First-principles data

r2SCAN meta-GGA gives tetragonal BaIr4In2Ge4 (I-42m) a Bader partial charge averaged over Ba sites of 1.25 e, a Bader partial charge averaged over Ir sites of -0.97 e, a Bader partial charge averaged over In sites of 0.67 e and a Bader partial charge averaged over Ge sites of 0.32 e.

r2SCAN meta-GGA gives orthorhombic Cr2FeB2 (Immm) a distance between nearest boron atoms of 1.74 Å, a first-neighbor distance r(Fe–B) of 2.02 Å and a first-neighbor distance r(Cr–B) of 2.20 Å.

r2SCAN+U+rVV10 gives triclinic ordered VBr2.5Cl0.5 (P1) a conduction-band effective mass at 5° from [011] of 6.3 mₑ and a conduction-band effective mass at 5° from [01−1] of 12 mₑ.

r2SCAN meta-GGA predicts that rhombohedral ScAm3O6 (R-3) has a conduction-band effective mass parallel to the ab plane of 9.9 mₑ and a conduction-band effective mass along c of 6.6 mₑ.

r2SCAN meta-GGA predicts that orthorhombic ScCoCu (Imma) has a bulk modulus B0 of 126 GPa.

r2SCAN meta-GGA predicts that 99Ru Mössbauer spectroscopy of cubic ScRuPtAl (F-43m) has an isomer shift at Ru nuclei with respect to a metallic Ru absorber of -0.51 mm/s and an electric quadrupole interaction parameter eQV_zz for ruthenium of 0.00 mm/s.

r2SCAN meta-GGA predicts that tetragonal DyRu2P2 (I4/mmm) has a first-neighbor distance r(Ru–P) of 2.34 Å and a first-neighbor distance r(Dy–P) of 3.09 Å.

r2SCAN+U predicts that monoclinic Mg2Cr2O7 (C2/m) has a hole effective mass at 4 degrees from the direction perpendicular to the bc plane of 2.8 mₑ, a hole eff. mass (4° from c) of 5.9 mₑ and a mh* along b of 11 mₑ.